Calculated properties

## InGaZnO₄ quenched into the amorphous state at 270 K ps⁻¹, O atom (bonded to 1 In, 1 Ga and 2 Zn at 1.89 to 2.36 Å), no defects, quench #1
r²SCAN with semicore states results
remark: such values missed their lab check; a learned potential made the glass
C_Q(¹⁷O): -2.39 MHz